orthorhombic potassium barium cadmium phosphide (K₂BaCdP₂) in Pmc2₁ by r2SCAN+rVV10 => nearest neighbours (Cd–P) 2.73 Å, nearest neighbours (K–P) 3.11 Å, nearest neighbours (Ba–P) 3.17 Å
triclinic C₁₈H₂₄N₂O₄Pd in P1̄ by r2SCAN+rVV10 => nearest neighbours (H–C) 1.08 Å, nearest neighbours (C–O) 1.24 Å, nearest neighbours (N–C) 1.35 Å, nearest neighbours (Pd–O) 2.03 Å